First-principles data

As substituting for Si in Ca3Pt4Si2 (space group C2/m) (1 in 6) was studied in TM, where its near-Fermi-level density of states (DOS, window half-width ≈ 0.4 eV) equals 0.463 states/eV per atom.

Within vdW-DF2, the (110) facet of CaPSe<sub>3</sub> (space group P2<sub>1</sub>/c) (9.0 Å thick) is found to have an ionization energy of 5.64 eV.

Within GGA-PBEsol, the (11-20) facet of MnFe (space group P-6m2) (6.1 Å thick) (remark: doubtful) is found to have an E<sub>surf</sub> of 3.53 J m-2.

A neutral Ga vacancy (5-fold site) in La2Pt4Ga3Si (space group C222) (30-atom cell) was studied in HSE06 hybrid DFT, where its near-Fermi-level density of states (DOS, window half-width ≈ 0.4 eV) equals 0.402 states/eV per atom.

Within r2SCAN meta-GGA, the (100) surface of V5Au (space group Cmmm) (8.7 Å film) is found to have an average nearest-neighbor distance of 2.500 Å, a vertical distance between the film's topmost and bottommost nuclei of 6.915 Å and a minimum interatomic distance of 2.458 Å.

Within r2SCAN meta-GGA, Mg5Rh6Cu (space group Immm) is found to have a near-Fermi-level density of states (DOS, window half-width ≈ 0.4 eV) of 0.786 states/eV per atom.

Zr-site Mo (13-fold site) in Co<sub>2</sub>Zr<sub>3</sub>Si<sub>4</sub> (space group C2/m) (1-in-9 replacement) was studied in r2SCAN meta-GGA, where its near-Fermi-level density of states (DOS, window half-width ≈ 0.4 eV) equals 0.564 states/eV per atom.

As substituting for Ge (next to 5 Ge, 2 Mo and 3 Ti) in TiMo2Ge6 (space group C222) (1 in 24) was studied in GGA-PBEsol, where its substitution energy equals 0.19 eV.

Within r2SCAN+D3(BJ)+SOC, the (11-20) facet of LiLuSTe (space group P3m1) (12.2 Å thick) is found to have an ionization energy of 5.21 eV.

Within HSE06 hybrid DFT, a P substitutional on Se (site 3 of 4) in a sheet of vanadium platinum selenide VPtSe₄ (x_P = 12.5%) is found to have a calculated width of the largest electronic gap close to E<sub>F</sub> of 0.788 eV, a calculated energy gap between occupied and unoccupied states of 0.788 eV, a total spin moment m<sub>s</sub> of the cell of 1 μB and a largest local spin magnetic moment μ<sub>spin</sub> of 0.937 μB.

Within HSE12s, the (10-10) surface of MgYAl (space group P-62m) (6.3 Å film) is found to have a near-Fermi-level density of states (DOS, window half-width ≈ 0.2 eV) of 0.843 states/eV per atom.

The (100) facet of Ag<sub>8</sub>Cu (space group C2/m) (8.7 Å thick) was studied in WC, where its calculated band gap equals 0.00 eV.

Rh-site Ru in Sr<sub>2</sub>Rh<sub>2</sub>Ga<sub>3</sub> (space group C2/m) (1-in-8 replacement) was studied in r2SCAN+rVV10, where its substitution energy equals 1.06 eV.

Within MGGAC, the (100) facet of HfTi<sub>2</sub>Si<sub>2</sub> (space group P4/mbm) (6.9 Å thick) is found to have a near-Fermi-level density of states (DOS, window half-width ≈ 0.2 eV) of 0.984 states/eV per atom.

Zr<sub>4</sub>NbZn<sub>3</sub> (space group P4/mmm) was studied in r2SCAN meta-GGA, where its formation enthalpy equals -0.21 eV/atom.

W substituting for Cr in Ti2CrPt9 (space group P4/mmm) (1 in 4) was studied in GGA-PBEsol (remark: doubtful), where its total spin moment m<sub>s</sub> of the cell equals 11.16 μB.

The (010) facet of Y<sub>2</sub>Rh<sub>2</sub>Zn (space group C2/c) (5.3 Å thick) was studied in r2SCAN meta-GGA, where its near-Fermi-level density of states (DOS, window half-width ≈ 0.2 eV) equals 0.610 states/eV per atom.

A neutral Cu-on-Au antisite (site 1 of 5) in MnAu12Cu3 (space group P4/mmm) (32-atom cell) was studied in r2SCAN meta-GGA, where its spin polarisation of the electronic states near the Fermi level equals -6.00 %, its total spin moment m<sub>s</sub> of the cell equals 9.246 μB and its largest local spin magnetic moment μ<sub>spin</sub> equals 4.430 μB.

Within SevenNet-0 (machine-learned potential), the (10-10) facet of MgZn<sub>2</sub>F<sub>6</sub> (space group P-31m) (4.4 Å thick) is found to have an E<sub>surf</sub> of 0.66 J m-2.

Within HSE06 hybrid DFT, the (11-20) facet of Zr<sub>3</sub>NbAl<sub>2</sub>C<sub>2</sub> (space group P3m1) (8.1 Å thick) is found to have a near-Fermi-level density of states (DOS, window half-width ≈ 0.2 eV) of 0.407 states/eV per atom.

Experiment gives bulk BiSBr (Pnma) an optical gap of 1.96 eV (optical absorption). A 2D slab of BiSBr (space group P2<sub>1</sub>/m) (5 layers thick) was studied in r2SCAN+D3(BJ), where its calculated band gap equals 1.71 eV.

Within HSE12s, Ta<sub>2</sub>Nb<sub>3</sub>Te<sub>4</sub> (space group Cm) (remark: doubtful: the cell and its end members may not have kept one structure) is found to have a mixing energy relative to Nb<sub>5</sub>Te<sub>4</sub> and Ta<sub>5</sub>Te<sub>4</sub> in the I4/m structure of 8.741 meV/atom.

Within HSE06 hybrid DFT, the (010) facet of Y<sub>2</sub>LuScO<sub>6</sub> (space group P2<sub>1</sub>/c) (5.5 Å thick) is found to have an average nearest-neighbor distance of 2.092 Å, a vertical distance between the film's topmost and bottommost nuclei of 4.301 Å and a minimum interatomic distance of 1.979 Å.

Within GGA-PBEsol, Zn substituting for Cu in CaCu2O4 (space group Pmna) (1 in 8) is found to have a total spin moment m<sub>s</sub> of the cell of 1 μB and a largest local spin magnetic moment μ<sub>spin</sub> of 0.181 μB.

Fe substituting for Pt (site 5 of 7) in Pt7Ag5 (space group Cm) (1 in 21) was studied in GGA-PBEsol (remark: doubtful), where its total spin moment m<sub>s</sub> of the cell equals 4.638 μB.

Fe2Ge8As3P5 (space group P1) was studied in r2SCAN+rVV10, where its photon energy at which the absorption coefficient reaches 10 μm⁻¹ equals 1.772 eV, its reflectivity at 589 nm equals 48.00 %, its refractive index at 589 nm equals 5.289, its refractive index at 193 nm equals 1.397 and its imaginary refractive index (193 nm) equals 3.014.

Within vdW-DF3-opt1, the (110) facet of Rb<sub>2</sub>PdF<sub>3</sub>Cl (space group Amm2) (5.3 Å thick) is found to have an E<sub>vac</sub> − E<sub>CBM</sub> of 3.45 eV.

Within r2SCAN meta-GGA, a (100) film of Sr2Pd2Ga (about 10 Å thick (on the ordered crystal's own axes)) is found to have a near-Fermi-level density of states (DOS, window half-width ≈ 0.2 eV) of 0.486 states/eV per atom.

The (110) facet of CaLaS<sub>2</sub> (space group P4/mmm) (14.3 Å thick) was studied in r2SCAN+SOC, where its calculated band gap equals 0.00 eV.

Within HSE06 hybrid DFT, the (010) surface of CsTlTeSe2 (space group C2/m) (8.1 Å film) is found to have an E<sub>vac</sub> − E<sub>CBM</sub> of 3.50 eV.

A neutral vacancy on the Ta sublattice (site 1 of 2) in ordered Ta<sub>0.375</sub>Nb<sub>0.625</sub>P (space group P1) (32-atom supercell) was studied in r2SCAN meta-GGA, where its mean outward NN displacement Δr around the defect equals -0.012 Å and its maximum host-atom displacement Δr<sub>max</sub> equals 0.074 Å.

The (001) facet of BeTlBr<sub>3</sub> (space group C2/m) (16.3 Å thick) was studied in HSE06 hybrid DFT, where its E<sub>surf</sub> equals 0.02 J m-2.